Q: What does DFT-r2SCAN give for Li15Nb16O48 in R3?
A: The formation energy is -2.76 eV per atom.